According to LDA, Cd3Zn3S2Se4 (space group P3m1) has a calculated bandgap of 0.76 eV. According to LDA, ordered Hg0.25Zn0.75S (space group P-43m) (ordered P-42m structure) has a calculated bandgap of 1.06 eV. At the r²SCAN0 level, MgCd2Zn2O5 (space group P1) (ordered P1 structure) shows a calculated bandgap of 2.93 eV. At the HSE level, Na3Sc3Ga2N6 (space group P-6) (+0.8% biaxial strain in the (0001) plane) shows a calculated bandgap of 0.77 eV. At the GGA-PBEsol level, Cs2ScI5 (space group P4/mmm) shows a calculated bandgap of 1.79 eV. At the HSE06@PBE level, WO3 (space group P21/c) shows a calculated bandgap of 3.11 eV. Experiment gives WO3 (phase not stated) a band gap of 2.8 eV (orthorhombic). At the GW (G0W0 from r²SCAN) level, Cu2CdSiS3Se (space group Cm) shows a calculated bandgap of 1.60 eV. According to GGA-PBEsol, Ag2PdSn (space group P3m1) has a calculated bandgap of 0.00 eV. At the HSE level, C14 Laves phase TiCr2 (ε_biax = -2.25% in the (10-10) plane) shows a calculated bandgap of 0.00 eV. According to TPSSh, RuAg2O2F4 (space group C2/m) (-1% biaxial strain in the (010) plane) has a calculated bandgap of 1.58 eV. At the GGA-PBEsol level, Mg2Sn5S5Se2 (space group R3m) (ε_biax = -0.8% in the (10-10) plane) shows a calculated bandgap of 0.00 eV. At the vdW-DF2 level, Na2Al2As3 (space group P21/c) (+2.4% biaxial strain in the (010) plane) shows a calculated bandgap of 1.23 eV.